formula, space group, system, method, remark, result
SiH4 adsorbed on Ni/Si-terminated NiSi(111) precovered with 0.6 iPr-dad per nm², -, "1.54 nm² cell, iPr-dad: 1,4-diisopropyl-1,4-diazabutadiene", rev-vdW-DF2, -, longest intra-adsorbate Si-H bond length 1.50 Å
bare C54-TiSi2(001), -, "surface Ti atom (bonded to 8 Si, and to O of the adsorbate; 0.1 Å above the adsorbate-free surface's top heavy atom; one of 2 alike) beside intact adsorbed MoO2Cl2, coverage 0.64 per nm²", RPBE ΔSCF on r2SCAN+rVV10 geometries, "its lab check passed, but had no case like this; the thin slab distorts; the surface is metastable, as it has a lower form; partly dissociated, with a bond stretched by over 18%; its calibration, in a metal, may not carry over; at best metastable, as a reacted form is lower", Ti 2p3/2 core-electron binding energy (CEBE) from E_F on a scale anchored to one measured line 454.15 eV
β-phase Si3N4 (0001) surface functionalized with NH2 at 6.0 groups/nm² and NH at 6.0 groups/nm², -, "etch step (*N)SnF3 + HF(g) + H2O(g) → *NH + H2O(g) + SnF4(g) (HF breaking the last Sn-N back bond, with H2O as the proton's relay; once the site has reacted with 2 HF; Sn in place of the reacting Si atom; the site also has a dative bond to *NH; the site also has a dative bond to *NH2), 1.50 nm² cell", r2SCAN+rVV10, the saddle covers only part of the step, ZPE correction to the activation energy from the adsorbed state 0.03 eV; zero-point vibrational energy (ZPVE) contribution to the transition state energy relative to isolated reactants 0.21 eV
bare (110) face of tungsten, -, "reaction Hf(NO3)4 → HfN4O12* (with its ring open) at a full inhibitor layer of acetic acid (bound by AcOH → C2H3O2* + ½ H2; 7.4 per nm²), 1.48 nm² cell", rev-vdW-DF2//r2SCAN+rVV10, "not checked against measurements; its electronic state is in doubt; other bonds change too; the inhibitors move aside, over an unknown barrier", ΔE_r for forming the adsorbed products from the non-interacting reactants -2.08 eV
gas-phase reaction WO2I2 + NH3 → WO2I(NH2) + HI, -, -, transition-state theory on PBE0-D3(BJ), not checked against measurements; the barrier from the reactants' complex may be much higher, base-10 logarithm of the per-molecule reaction rate in s⁻¹ at 200 °C and p(co-reactant) = 100 Pa -4.0; base-10 logarithm of the per-molecule reaction rate in s⁻¹ at 300 °C and p(co-reactant) = 100 Pa -2.9; base-10 logarithm of the per-molecule reaction rate in s⁻¹ at 400 °C and p(co-reactant) = 100 Pa -2.0
4H-SiC, P63mc, "S on Si's site, on the quasi-cubic site of Si, net spin 0 μB at charge 0 and 1 μB at charge -1, in a metastable form at charge 0", r2SCAN, this method missed its lab check, (0/-) thermodynamic transition level above the valence band edge 2.36 eV; (0/-) thermodynamic transition level below the conduction band edge 0.25 eV
Zr on Mo's site beside a vacancy of Se in free-standing monolayer 2H-MoSe2, -, -, r2SCAN+rVV10 with spin–orbit coupling, its spin or shape changed in this method; such values missed their lab check, (0/-) thermodynamic transition level above the valence band edge 0.52 eV; (0/-) thermodynamic transition level below the conduction band edge 0.94 eV; position of the 0/-1 defect transition level relative to E_vac -4.96 eV; (-/2-) thermodynamic transition level above the valence band edge 1.30 eV; (-/2-) thermodynamic transition level below the conduction band edge 0.16 eV; position of the -1/-2 defect transition level relative to E_vac -4.18 eV
non-crystalline InGaZnO4 carrying 6.9 OH per nm² of surface, -, "surface O atom (bonded to Ga, Zn and In, and to Zn of the adsorbate; 2.1 Å below the adsorbate-free surface's top heavy atom) beside the adsorbed product of the step O-ZnEt* + H2O → O-Zn(OH)* + C2H6 (earlier: ZnEt2 binds at O-H and loses Et as C2H6), coverage 0.86 per nm²", r2SCAN on r2SCAN+rVV10 geometries, "one small patch, and a learned potential made the glass; the surface is metastable, as it has a lower form; the product may have lower forms", "Bader charge on O in the ground state -1.30 e; Q_Bader of O (final state, incl. core-hole charge) -0.81 e"
monoclinic HfO2, "P21/c, #14", "B_i, net spin 1 μB at charge +2 and 0 μB at charge +1, in a metastable form at charge +2", HISS, one charge is never the lowest (negative U), offset ΔQ of the potential energy curve minima for charge states +2 and +1 2.72 amu^½ Å; largest shift in atomic position between the relaxed +2 and +1 charge states 0.17 Å
H interstitial defect in the vicinity of the monoclinic HfO2(001)/a-SiO2 interface, -, "1.5 Å into the amorphous SiO2 from interface 1, bonded to 1 O at charge +1, bonded to 1 Si at charge -1", HSE06, "one site in one model; a metastable level; the H stays a proton, with its electrons on the stack's own atoms; this method missed its lab check; includes rebonding", "total mass-weighted displacement, 0/-1 13.9 amu^½ Å"
"near-interface Ga dangling bond backed by three N, HfO2 on GaN(0001)", -, "0.7 Å into the GaN from interface 1, the Ga face, (0001), of GaN against HfO2, total charge +1, reaction: Ga-H + H on an anion → bare Ga + H2", HISS + transition-state theory with a kT/h prefactor, one path at one site in one model; not checked against measurements, "log10 k_f (k_f in s⁻¹, ZPE-corrected) at 125 °C 2.8; log10 k_f (k_f in s⁻¹, ZPE-corrected) at 400 °C 7.2; log10 k_−1 (k_−1 in s⁻¹, reverse step, ZPE-corrected) at 125 °C 6.8; log10 k_−1 (k_−1 in s⁻¹, reverse step, ZPE-corrected) at 400 °C 9.5"
α-Al2O3, "R-3c, #167", "Sb_Al, in its lowest form at each charge", HSE06, not checked against measurements, "relaxation volume of the defect with charge +2, electron chemical potential at the VBM 9.4 Å3; relaxation volume ΔV_rel of the +2 charge state, Fermi energy at the conduction band edge 25.8 Å3; slope of defect formation energy vs. (001) biaxial tensile strain, charge state +2, Fermi level at VBM -75 meV/%; slope of defect formation energy vs. tensile strain, uniaxial stress along [100], charge +2, Fermi level at the valence band edge -26 meV/%"
aqueous cleavage of the Si-O bond of SiF3-OSi(CH3)3 (a cluster model of a silylated oxide or low-k film) by HF with H3O⁺, -, "3 further explicit waters, etchant at 1 mol/L, its parts already together, associative path", ωB97M-V/SMD//B3LYP-D4, this method missed its lab check, Gibbs free energy of the third intermediate (adduct) relative to the separated reactants at 25 °C 13.2 kJ/mol; Gibbs free energy of the fourth transition state (Si-O bond cleavage) relative to the separated reactants at 25 °C 41.5 kJ/mol; Gibbs free energy change from the separated reactants to the product complex at 25 °C 28.4 kJ/mol
diffusion of the Mo vacancy along the coincidence interface of tetragonal MoSi2(110) with Ru(0001), -, "matched at 7:19 surface cells, rotated by 4.2°, Ru strained by 1.6% and 1.3%", PBEsol, the same calculation in r2SCAN missed its lab check; an idealized interface, "migration energy along [-111] 3.60 eV; migration energy in the plane, orthogonal to [-111] 3.60 eV; minimum migration barrier over directions, relative to the bulk value -2.03 eV; migration barrier in the easiest direction minus the bulk's, plus the segregation energy -3.56 eV"
MeSH adsorbed on bare Mo(110), -, "coverage 0.89 per nm², intact", r2SCAN+rVV10, "at best metastable, as a reacted form is lower in r2SCAN+rVV10", surface preparation energy (distortion to the adsorption geometry) 0.11 eV; ΔE_def of the adsorbate 0.02 eV; interaction energy of the strained adsorbate and surface in the distortion/interaction analysis -1.93 eV; nonlocal correlation contribution to the adsorption energy (dispersion) -0.32 eV; zero-point energy change upon adsorption (ΔZPE) 0.05 eV; highest adsorbate harmonic frequency 3146 cm⁻¹
cubic Y2O3, "Ia-3, #206", "N_O–V_O, charge -1", r2SCAN, leaves out electrons in basins with no nucleus, average partial charge from Bader analysis of 2 yttrium atoms 1.8 Å away from the defect center 2.01 e; atoms-in-molecules (AIM) charge of one oxygen atom 2.8 Å from the defect's center -1.48 e; average partial charge from Bader analysis of 2 oxygen atoms 2.9 Å away from the defect center -1.48 e; atoms-in-molecules (AIM) charge of one yttrium atom 3.0 Å from the defect's center 1.86 e; atoms-in-molecules (AIM) charge of one yttrium atom 3.1 Å from the defect's center 2.15 e; atoms-in-molecules (AIM) charge of one oxygen atom 3.2 Å from the defect's center -1.46 e
"Se-substituted ZnO (P63mc, O-site dopant fraction 2.78%, dopant concentration 1.2×10²¹ cm⁻³)", -, "periodic array of neutral dopants, at the undoped r2SCAN lattice, no spin-orbit coupling", HSE06 on r2SCAN geometries, not checked against measurements, "ΔE_CBM (doped minus undoped, host cores aligned) 0.082 eV; Bloch spectral weight of the CB edge 97 %; projection of the CBM state onto Se 1.4 %"
H interstitial in amorphous In-Zn-O (In:Zn = 2:1), -, 168-atom sample no. 1, r2SCAN, a learned potential made the glass; not checked against measurements, "E_mean over all O sites − E_min (lowest found), charge state +1 0.76 eV; σ(E) across all O sites at charge +1 0.38 eV"
non-crystalline SiO2 with 4.1 surface OH groups per square nanometer, -, "bis(ethylbenzene)molybdenum adsorbed on a full inhibitor layer of bis(dimethylamino)dimethylsilane (bound by SiMe2(NMe2)2 + H* → SiC4H12N* + C2H7N; 2.1 per nm²), 1.45 nm² cell", ωB97M-V//r2SCAN+rVV10, not checked against measurements; one patch of a glass that a learned potential made; the slab has a lower form, energy change on adsorption of the intact molecule (negative if bound) -1.01 eV
the reaction AlH(CH3)2Cl* + Ti(CH3)Cl2* → Ti(CH3)2Cl2* + AlH(CH3)Cl* on Al-terminated γ-TiAl(110), -, -, r2SCAN+rVV10//rev-vdW-DF2, "the same calculation in rev-vdW-DF2 missed its lab check; a bond is so stretched that an adsorbate may be little more than its pieces; the energy of spin polarization is rev-vdW-DF2's; close to its periodic image, so may depend on the cell's size; a lower path, on which other bonds change too, may exist; the barrier may be far too high, as the path may not begin at the reactant's lowest pose; only an estimate, as no saddle converged; the slab's lower magnetic state isn't used", barrier height from the separately adsorbed reactants 0.89 eV
prereaction complex for the ligand exchange In(CH3)3(g) + Zn(C2H5)2(g) → In(C2H5)(CH3)2(g) + Zn(C2H5)(CH3)(g), -, singlet, PBE0-D3(BJ)//ωB97X-D3(BJ), not checked against measurements, ΔH(298 K) relative to separated reactants -26.0 kJ/mol
the gas-phase ion-pair formation e⁻ + MoO2Cl(OtBu) → MoO2Cl⁻ + OtBu⁺ (rearranged) + e⁻, -, -, r2SCAN-D4//ωB97X-D3(BJ), not checked against measurements; a ground state's spin is unsure, thermochemical threshold at 0 K 7.99 eV
the gas-phase dissociation NiMe → Ni + CH3, -, -, CCSD(T)//ωB97X-D3(BJ), not checked against measurements, bond dissociation energy at 0 K 2.60 eV
gas-phase dissociation MeOCH2CH2OMe → CH3OCHCH2OCH3 + H, -, "parent molecule: 1,2-dimethoxyethane", B2GP-PLYP-D3(BJ)//ωB97X-D3(BJ), not checked against measurements, bond dissociation energy at 0 K 3.91 eV
the gas-phase reaction MoO2Cl2(OH2) → MoO2Cl2 + H2O, -, -, a collision-limit estimate on ωB97M-V//PBE0-D3(BJ), not checked against measurements; at the collision or kT/h limit, upper bound on log10(k∞/s⁻¹) at 200 °C 13.0
wurtzite BeO, -, S_O, DD-RSH-CAM, a further charge may be stable; the carriers may be the host's own; a charge may not be stable, highest thermodynamically stable charge state 4 e
"Si(110), with one H on each top Si atom", -, "etch step F2(g) → F (on a further H) + F (on the site's own Si), with the surface's Si-Si (the named bond) and Si-H parted, which frees HF (the first reaction of F2 near the Si-Si back bond of (*Si)(*SiH)2SiF), 1.25 nm² cell", r2SCAN+rVV10, -, ΔE_ZPE for forming the product from the separated reactants 0.08 eV
non-crystalline In-Ga oxide of metal composition In:Ga = 1:1, -, "In atom (bonded to 5 O and 1 H; to 6 O without the defect; 2.37 Å from the defect) at an O vacancy holding one H (charge +1; as H on metal; the missing O was bonded to 4 In; nearest metals In at 2.2 Å, In at 2.3 Å, In at 2.4 Å, In at 2.5 Å and In at 3.7 Å)", LAK on r2SCAN geometries, "such values missed their lab check, which had only other elements; a learned potential made the glass", C_Q(¹¹⁵In) 282 MHz
aqueous species PtCl2(OH)4²⁻, -, "octahedral, singlet", ωB97M-V/SMD//B3LYP-D4 with 12 explicit outer waters, -, total IAO charge of the explicit outer hydration shell -0.56 e
CH3N(ads) on nitrogen-terminated ε-TaN(10-11), -, -, optB88-vdW//rev-vdW-DF2, the same calculation in rev-vdW-DF2 missed its lab check, "energy of formation from CH4(g), NH3(g) and H2(g) -0.90 eV"
GaAs (F-43m) with Sn replacing 3.7% of the Ga atoms (8.1×10²⁰ cm⁻³), -, "periodic array of neutral dopants, at the undoped r2SCAN lattice, no spin-orbit coupling", LAK on r2SCAN geometries, not checked against measurements, E_c(L) − E_CBM in the undoped host 0.272 eV; doping shift ΔE_L − ΔE_c of the CB valley at L relative to the band edge 0.008 eV
elementary step HCOOH* → COOH* + H* on Cl-covered Rh(111) with 6.0 preadsorbed Cl atoms per nm², -, 1.01 nm² cell, rev-vdW-DF2, this method missed its lab check on clean surfaces' barriers; the clean surface's value is doubtful, difference in gas-referenced transition-state energy between the covered and clean surfaces (covered − clean) 0.11 eV